DFT results

Within HSE06, K3AuSn4 (Pmmn) (at 3 GPa) is found to have a lattice constant a of 6.769 Å, a lattice constant b of 11.76 Å, a lattice constant c of 6.463 Å, a density of 5.093 g/cm³, a mean distance to the nearest neighbour of 2.962 Å and a shortest distance from Sn to its first shell of neighbours of 2.758 Å. IrAlO<sub>4</sub> (I4<sub>1</sub>md, no. 109) (at 10 GPa) was studied in r2SCAN, where its lattice constant a equals 6.188 Å, its lattice constant c equals 5.923 Å, its density equals 8.293 g/cm³, its mean distance to the nearest neighbour equals 1.869 Å, its shortest distance from Ir to its first shell of neighbours equals 1.898 Å and its longest distance from Ir to its first shell of neighbours equals 1.962 Å. Within r2SCAN, W<sub>2</sub>MoCo<sub>3</sub> (Pmm2, no. 25) (-1.2% biaxial strain in the (010) plane) is found to have a lattice constant a of 2.639 Å, a lattice constant b of 3.599 Å, a lattice constant c of 8.140 Å, a density of 13.75 g/cm³, a mean distance to the nearest neighbour of 2.529 Å and a shortest distance from Mo to its first shell of neighbours of 2.599 Å. Within r2SCAN, TiTa<sub>2</sub>Mo<sub>5</sub> (I4/mmm, no. 139) (-0.8% uniaxial strain along [110]) is found to have a lattice constant a of 6.364 Å, a lattice constant c of 6.386 Å, a density of 11.42 g/cm³, a mean distance to the nearest neighbour of 2.747 Å, a shortest distance from Mo to its first shell of neighbours of 2.747 Å and a longest distance from Mo to its first shell of neighbours of 2.771 Å.